Crystal  System  Theory  Remark  Result
amorphous In-Ga-Zn-O (In:Ga:Zn = 2:1:3)  O atom (bonded to 1 In and 3 Zn; 3.58 Å from the defect) at interstitial H (charge +1; as a hydroxyl; nearest metals Zn at 2.4 Å, Zn at 2.5 Å, Zn at 2.6 Å, Ga at 2.9 Å and Zn at 3.2 Å)  LAK on r²SCAN geometries  such values missed their lab check; a learned potential made the glass; includes a lasting rearrangement of the glass  ¹⁷O C_Q -1.79 MHz
In-Ga-O in the amorphous phase (In:Ga at. ratio 2:1)  O atom (bonded to 3 In and 1 Ga at 1.96 to 2.29 Å), defect-free, quenched sample 3  HSE06 on r²SCAN geometries  such values missed their lab check; a learned potential made the glass  ¹⁷O C_Q -2.60 MHz
amorphous In-Ga-Zn-O (In:Ga:Zn = 3:2:1)  O atom (bonded to 3 In and 1 Ga; 3.57 Å from the defect) at an O vacancy (charge +2; the missing O was bonded to 1 In, 1 Ga and 1 Zn; nearest metals Ga at 2.1 Å, Zn at 2.1 Å, In at 2.2 Å, Ga at 3.1 Å and Ga at 3.3 Å)  HSE06 on r²SCAN geometries  such values missed their lab check; a learned potential made the glass  ¹⁷O C_Q 2.56 MHz
amorphous Ga-Zn oxide (Ga:Zn = 1:1)  O atom (bonded to 3 Ga at 1.85 to 1.92 Å), defect-free, quenched sample 6  DFT-r2SCAN  such values missed their lab check; a learned potential made the glass  ¹⁷O C_Q 5.72 MHz; quadrupolar asymmetry parameter ηQ 0.24
amorphous In-Ga-Zn-O (In:Ga:Zn = 2:1:1)  O atom (bonded to 1 In and 2 Ga; 2.61 Å from the defect) at an O vacancy (charge 0; the missing O was bonded to 1 In and 2 Ga; nearest metals In at 1.6 Å, Ga at 1.7 Å, Ga at 2.2 Å, Zn at 3.4 Å and Zn at 3.5 Å)  LAK on r²SCAN geometries  such values missed their lab check; a learned potential made the glass  ¹⁷O C_Q 4.68 MHz
amorphous Ga2O3  O atom (bonded to 3 Ga; 2.77 Å from the defect) at an O vacancy holding one H (charge +1; as H on metal; the missing O was bonded to 3 Ga; nearest metals Ga at 2.0 Å, Ga at 2.0 Å, Ga at 2.2 Å, Ga at 3.1 Å and Ga at 3.3 Å)  DFT-r2SCAN  such values missed their lab check; a learned potential made the glass  ¹⁷O C_Q 5.63 MHz; quadrupolar asymmetry parameter ηQ 0.44
amorphous In-Ga-Zn-O (In:Ga:Zn = 1:4:1)  O atom (bonded to 2 Ga and 1 Zn; 3.67 Å from the defect) at interstitial H (charge -1; as a hydroxyl; nearest metals Ga at 2.5 Å, Zn at 2.5 Å, Ga at 2.5 Å, Ga at 2.5 Å and Ga at 2.7 Å)  DFT-r2SCAN  such values missed their lab check; a learned potential made the glass; metals trap two of the electrons, and in HSE06 such forms are almost never as stable as charge +1; includes a lasting rearrangement of the glass  ¹⁷O C_Q 4.71 MHz; quadrupolar asymmetry parameter ηQ 0.41
Ga-Zn-O in the amorphous phase (Ga:Zn at. ratio 1:2)  O atom (bonded to 1 Ga and 3 Zn; 3.63 Å from the defect) at interstitial H (charge -1; as a hydroxyl; nearest metals Zn at 2.5 Å, Zn at 2.6 Å, Ga at 2.7 Å, Zn at 2.7 Å and Ga at 2.7 Å)  DFT-r2SCAN  such values missed their lab check; a learned potential made the glass; metals trap two of the electrons, and in HSE06 such forms are almost never as stable as charge +1; includes a lasting rearrangement of the glass  ¹⁷O C_Q 3.31 MHz; quadrupolar asymmetry parameter ηQ 0.72
amorphous In-Ga oxide (In:Ga = 3:1)  O atom (bonded to 3 In and 1 Ga; 3.49 Å from the defect) at interstitial H (charge +1; as a hydroxyl; nearest metals In at 2.5 Å, In at 2.7 Å, In at 2.9 Å, In at 3.2 Å and In at 3.3 Å)  HSE06 on r²SCAN geometries  such values missed their lab check; a learned potential made the glass  ¹⁷O C_Q 1.97 MHz
In-Zn-O in the amorphous phase (In:Zn at. ratio 5:1)  O atom (bonded to 3 In and 1 Zn at 2.12 to 2.35 Å), defect-free, quenched sample 4  DFT-r2SCAN  such values missed their lab check; a learned potential made the glass  ¹⁷O C_Q -3.32 MHz; quadrupolar asymmetry parameter ηQ 0.57
Ga-Zn-O in the amorphous phase (Ga:Zn at. ratio 5:1)  O atom (bonded to 3 Ga; 2.92 Å from the defect) at interstitial H (charge -1; as a hydroxyl; nearest metals Ga at 2.5 Å, Ga at 2.5 Å, Ga at 2.5 Å, Zn at 2.6 Å and Ga at 3.2 Å)  DFT-r2SCAN  such values missed their lab check; a learned potential made the glass; metals trap two of the electrons  ¹⁷O C_Q 5.07 MHz; quadrupolar asymmetry parameter ηQ 0.85
In-Ga-O in the amorphous phase (In:Ga at. ratio 1:1)  O atom (bonded to 1 In and 2 Ga; 3.46 Å from the defect) at an O vacancy with one H 2.5 Å away (charge -1; as H on metal; the missing O was bonded to 3 In; the metals nearest to the vacant site are In at 1.6 Å, In at 1.9 Å, In at 2.2 Å, Ga at 3.2 Å and In at 3.5 Å)  LAK on r²SCAN geometries  such values missed their lab check; a learned potential made the glass; metals trap two of the electrons, and in HSE06 such forms are almost never as stable as charge +1  ¹⁷O C_Q 6.00 MHz
amorphous In-Ga-Zn-O (In:Ga:Zn = 3:1:1)  O atom (bonded to 1 In, 1 Ga and 2 Zn; 3.56 Å from the defect) at interstitial H (charge -1; as H on metal; nearest metals Zn at 1.6 Å, In at 2.3 Å, In at 2.6 Å, Zn at 3.7 Å and Ga at 3.7 Å)  HSE06 on r²SCAN geometries  such values missed their lab check; a learned potential made the glass; usually not the lowest form at this charge; includes a lasting rearrangement of the glass  ¹⁷O C_Q -3.00 MHz
amorphous In-Ga-Zn oxide (In:Ga:Zn = 2:3:1)  O atom (bonded to 1 In, 1 Ga and 1 Zn; 3.21 Å from the defect) at interstitial H (charge -1; as a hydroxyl; nearest metals Zn at 2.4 Å, Zn at 2.5 Å, In at 2.6 Å, Ga at 2.9 Å and Ga at 3.3 Å)  HSE06 on r²SCAN geometries  such values missed their lab check; a learned potential made the glass; metals trap two of the electrons, and in HSE06 such forms are almost never as stable as charge +1; includes a lasting rearrangement of the glass  ¹⁷O C_Q 4.64 MHz
amorphous In-Ga-Zn-O (In:Ga:Zn = 1:2:1)  O atom (bonded to 1 In, 1 Ga and 1 Zn; 3.15 Å from the defect) at an O vacancy holding two H (charge +2; as one H on metal and a hydroxyl; the missing O was bonded to 2 In, 1 Ga and 1 Zn; nearest metals Zn at 2.0 Å, In at 2.2 Å, In at 2.3 Å, Ga at 2.5 Å and In at 3.4 Å)  HSE06 on r²SCAN geometries  such values missed their lab check; a learned potential made the glass  ¹⁷O C_Q 3.98 MHz
Ga-Zn-O in the amorphous phase (Ga:Zn at. ratio 2:1)  O atom (bonded to 2 Ga and 1 Zn; 3.02 Å from the defect) at an O vacancy holding one H (charge -1; as H on metal; the missing O was bonded to 3 Ga; nearest metals Ga at 1.7 Å, Ga at 1.8 Å, Ga at 2.2 Å, Zn at 2.9 Å and Ga at 3.1 Å)  HSE06 on r²SCAN geometries  such values missed their lab check; a learned potential made the glass; metals trap two of the electrons  ¹⁷O C_Q 5.81 MHz
In-Zn-O in the amorphous phase (In:Zn at. ratio 2:1)  O atom (of a hydroxyl; neighbours In at 2.20 Å (which has 5 O), In at 2.32 Å (6 O), In at 2.41 Å (6 O); H at 1.027 Å; 1.03 Å from the defect) at an O vacancy holding two H (charge +2; as one H on metal and a hydroxyl; the missing O was bonded to 2 In and 2 Zn; nearest metals Zn at 2.2 Å, In at 2.2 Å, Zn at 2.3 Å, In at 2.6 Å and In at 2.9 Å)  LAK on r²SCAN geometries  such values missed their lab check; a learned potential made the glass; includes a lasting rearrangement of the glass; the sign means little, as η is near 1  ¹⁷O C_Q 3.17 MHz; quadrupolar asymmetry parameter ηQ 0.93
amorphous Ga-Zn oxide (Ga:Zn = 1:5)  O atom (bonded to 4 Zn; 3.81 Å from the defect) at an O vacancy with one H 2.3 Å away (charge -1; as H on metal; the missing O was bonded to 1 Ga and 3 Zn; the metals nearest to the vacant site are Zn at 1.3 Å, Ga at 1.5 Å, Zn at 2.0 Å, Zn at 2.4 Å and Zn at 3.5 Å)  DFT-r2SCAN  such values missed their lab check; a learned potential made the glass; metals trap two of the electrons, and in HSE06 such forms are almost never as stable as charge +1  ¹⁷O C_Q -2.22 MHz; quadrupolar asymmetry parameter ηQ 0.66
amorphous In-Ga-Zn-O (In:Ga:Zn = 10:1:1)  O atom (bonded to 4 In; 2.54 Å from the defect) at an O vacancy (charge 0; the missing O was bonded to 4 In; nearest metals In at 1.7 Å, In at 2.0 Å, In at 2.5 Å, In at 2.9 Å and Zn at 3.7 Å)  DFT-r2SCAN  such values missed their lab check; a learned potential made the glass; the sign means little, as η is near 1  ¹⁷O C_Q -1.78 MHz; quadrupolar asymmetry parameter ηQ 0.95
In-Zn-O in the amorphous phase (In:Zn at. ratio 1:3)  O atom (bonded to 1 In and 3 Zn; to 4 Zn without the defect; 2.59 Å from the defect) at two interstitial H from a split H2 (charge 0; as one H on metal and a hydroxyl; the metals nearest to either H are Zn at 1.6 Å, Zn at 1.7 Å, Zn at 2.5 Å, Zn at 2.5 Å and In at 2.7 Å)  DFT-r2SCAN  such values missed their lab check; a learned potential made the glass; includes a lasting rearrangement of the glass  ¹⁷O C_Q 2.95 MHz; quadrupolar asymmetry parameter ηQ 0.62
In-Ga-O in the amorphous phase (In:Ga at. ratio 1:2)  O atom (bonded to 1 In and 2 Ga; 3.57 Å from the defect) at interstitial H (charge -1; as a hydroxyl; nearest metals In at 2.5 Å, In at 2.5 Å, In at 2.5 Å, Ga at 2.9 Å and Ga at 3.1 Å)  DFT-r2SCAN  such values missed their lab check; a learned potential made the glass; metals trap two of the electrons, and in HSE06 such forms are almost never as stable as charge +1; includes a lasting rearrangement of the glass  ¹⁷O C_Q 3.26 MHz; quadrupolar asymmetry parameter ηQ 0.49
In-Ga-O in the amorphous phase (In:Ga at. ratio 1:5)  O atom (bonded to 1 In and 2 Ga; 2.96 Å from the defect) at an O vacancy (charge 0; the missing O was bonded to 3 Ga; nearest metals Ga at 1.4 Å, Ga at 1.7 Å, Ga at 2.8 Å, Ga at 3.1 Å and Ga at 3.3 Å)  LAK on r²SCAN geometries  such values missed their lab check; a learned potential made the glass; includes a lasting rearrangement of the glass  ¹⁷O C_Q 6.27 MHz
amorphous In-Ga-Zn-O (In:Ga:Zn = 1:1:4)  O atom (bonded to 2 In, 1 Ga and 1 Zn; 2.92 Å from the defect) at an O vacancy (charge 0; the missing O was bonded to 2 In and 2 Zn; nearest metals In at 1.5 Å, Zn at 1.8 Å, Zn at 2.2 Å, Ga at 3.0 Å and In at 3.1 Å)  HSE06 on r²SCAN geometries  such values missed their lab check; a learned potential made the glass  ¹⁷O C_Q -1.72 MHz
amorphous In-Ga-Zn-O (In:Ga:Zn = 5:1:3)  O atom (bonded to 3 In and 1 Zn; 3.00 Å from the defect) at two interstitial H from a split H2 (charge 0; as one H on metal and a hydroxyl; the metals nearest to either H are Zn at 1.7 Å, Zn at 2.0 Å, In at 2.5 Å, In at 2.6 Å and In at 2.6 Å)  LAK on r²SCAN geometries  such values missed their lab check; a learned potential made the glass  ¹⁷O C_Q 2.15 MHz